Calculated properties

With HSE06 on r2SCAN geometries, we obtain for an O atom (bonded to 2 In and 1 Ga; 3.28 Å from the defect) at an O vacancy (charge +2; the missing O was bonded to 2 In and 1 Zn; nearest metals Zn at 2.4 Å, Zn at 2.8 Å, In at 2.9 Å, Ga at 3.9 Å and Zn at 4.0 Å) in low-density amorphous InGaZnO₄ (4.75 g/cm³) (remark: such values missed their lab check; a learned potential made the glass; includes a lasting rearrangement of the glass) a ¹⁷O C_Q of 6.05 MHz.